First-principles data

GdPt₃, (111) surface slab, about 9 Å thick, with La for the outermost Gd | r2SCAN meta-GGA | net magnetization 0.89 μB per atom
L12 MnNi₃, (111) facet, 6.1 Å film | DFT (PBEsol) | net magnetization 1.33 μB per atom
cubic MnTe₂ (Pa3̄), (001) facet, 13.4 Å film | DFT (PBE) | net magnetization 1.08 μB per atom
orthorhombic ordered Mo₀.₅W₀.₅SiO₄ (Immm) | DFT (PBE) | net magnetization 0.02 μB per atom
Na2MnN2 (P-3m1), (11-20) surface, 7.4 Å film | DFT (PBEsol) | net magnetization 0.25 μB per atom
FeTe₂, (010) surface slab, about 9 Å thick, with S for the outermost Te | r2SCAN+rVV10 (remark: doubtful) | net magnetization 0.45 μB per atom
tetragonal Co₂NbTi (P4/mmm) | DFT (PBEsol) | net magnetization 0.60 μB per atom
orthorhombic Fe₃Ni₂ (Immm), (001) facet, 6.7 Å film | DFT (PBE) | net magnetization 1.90 μB per atom
Al₂Co, (001) surface slab, about 8 Å thick, with Ru for the outermost Al | DFT (PBEsol) | net magnetization 0.79 μB per atom
Co4Cu (Immm), (001) surface, 18.2 Å film | DFT (PBE) | net magnetization 1.28 μB per atom
SbVTeSe3, sheet | DFT (PBEsol) | net magnetization 0.15 μB per atom
L11 CuNi | DFT (PBE) | net magnetization 0.08 μB per atom
CrO₂, (100) surface slab, about 9 Å thick | DFT (PBE) | net magnetization 0.67 μB per atom
molysite (FeCl3) (R-3), sheet, 2 layers | DFT-LDA (remark: not the ground state) | net magnetization 1.25 μB per atom
Mn2FeGe (Ama2), (100) surface, 8.2 Å film | DFT (PBEsol) | net magnetization 1.28 μB per atom
Co (Fm-3m), (111) surface, 10.0 Å film | DFT (PBEsol) | net magnetization 1.63 μB per atom
fcc Ni, (111) facet, 5.9 Å film | DFT (PBEsol) | net magnetization 0.72 μB per atom
NiPt (C2/m) | r2SCAN meta-GGA | net magnetization 0.64 μB per atom; vs measured: NiPt (disordered, Fm-3m): saturation moment per atom 0.25 μB (disordered, vibrating sample magnetometer)
tetragonal Cl₂Fe (P4₂/mnm), (100) facet, 8.9 Å film | DFT (PBE) (remark: not the ground state) | net magnetization 1.33 μB per atom
inverse Heusler AlCoMn₂ (F4̄3m), (110) facet, 4.0 Å film | DFT (PBE) | net magnetization 2.13 μB per atom
triclinic CuLi₂Mo₂O₈ (P1̄) | PBE+U | net magnetization 0.08 μB per atom
A15 GaV₃ | r2SCAN meta-GGA (remark: doubtful) | net magnetization 0.41 μB per atom
rhombohedral BiMnSbTe₄ (R3m), two-dimensional crystal, 1 layer | r2SCAN meta-GGA | net magnetization 0.71 μB per atom
cubic NiPV (F4̄3m), (110) facet, 3.8 Å film | DFT (PBEsol) (remark: doubtful) | net magnetization 0.66 μB per atom